Simulation summary

hybrid DFT (HSE06) run on Hf2SeS3 (space group P-3m1) finished: calculated least direct gap = 1.66 eV, calculated band gap with spin-orbit coupling = 1.43 eV
r2SCAN+rVV10 run on La2ON(105) surface (space group I41/amd) finished: surface energy = 1.21 J/m²
r2SCAN+rVV10 run on Cs10Ag5MnTa4Te20 (space group Fdd2) (remark: the magnetic order is undecided) finished: net moment = 0.10 μB per atom
DFT (r2SCAN) run on molybdenum aluminum germanide MoAlGe (space group Cmcm) finished: net moment = 0.00 μB per atom
r2SCAN+rVV10 run on aluminum diboride (AlB2) (space group P6/mmm) finished: shear modulus = 127 GPa, Young's modulus = 312 GPa [experiment: Young's modulus = 500 GPa (single crystal, platelets, tensile, in platelet plane)]
GW (G0W0@r2SCAN) run on MgB16N16 (space group R3m), start: r²SCAN finished: calculated band gap = 3.30 eV
DFT (r2SCAN) run on TaNiAl intermetallic (space group Cmcm) finished: calculated band gap = 0.00 eV
DFT (r2SCAN) run on sodium hafnium tin boride NaHf4Sn2B6 (space group P-3m1) finished: share of the equilibrium shape on its main form of face = 53 %, elongation of the equilibrium shape = 1, sphericity of the equilibrium shape = 0.80
DFT (r2SCAN) run on La2Ir3Al9 intermetallic (space group Cmcm), (001) slab finished: surface energy = 1.52 J/m²
DFT (r2SCAN) run on iron cobalt germanide Fe4Co5Ge2 (space group P-4m2) finished: energy of formation = -0.15 eV per atom
DFT (r2SCAN) run on ZrSi2-type titanium digermanide finished: density = 6.65 g/cm³, energy above competing phases = 39 meV/atom, cohesive energy = 4.55 eV/atom, states at Fermi level = 0.26 per eV per atom [experiment: TiGe2 (TiSi2 type, Fddd): density = 6.69 g/cm³ (X-ray)]
r2SCAN+rVV10 run on K11CuSi12O12N12 (space group P1) finished: bulk modulus = 97 GPa